| Crystal | Case | Theory | Remark | BE(Mo 3d5/2) relative to the Fermi edge with single-line experimental calibration [eV] | XPS chemical shift of Mo 3d5/2 from the substrate component [eV] |
|---|---|---|---|---|---|
| Mo(110) (clean surface) | surface Mo atom (bonded to 10 Mo, and to 2 C and Mo of the adsorbate; 0.1 Å above the adsorbate-free surface's top heavy atom) beside the adsorbed product of the step Mo(CO)6 → Mo(CO)5* + CO*, at a coverage of 0.89/nm² | RPBE ΔSCF on r2SCAN+rVV10 geometries | its lab check passed, but had no case like this; the product may have lower forms | 227.85 | -0.04 |